| compound | symmetry | case | functional | conduction-band density of states mass from G₀W₀ [m_0] |
|---|---|---|---|---|
| SrGe2O5 | P-1 | start: r²SCAN, carriers: electrons | G₀W₀@r2SCAN, with spin-orbit coupling where it matters, at 300 K | 0.34 |
| CaV2O6 | I4/mmm | - | G₀W₀@r2SCAN, with spin-orbit coupling where it matters, at 300 K | 2.07 |
| ZnIn2Ga2As4Te | R3m | - | G₀W₀@r2SCAN, with spin-orbit coupling where it matters, at 300 K | 0.04 |
| PtSiS | Pca21 | - | G₀W₀@r2SCAN, with spin-orbit coupling where it matters, at 300 K | 0.62 |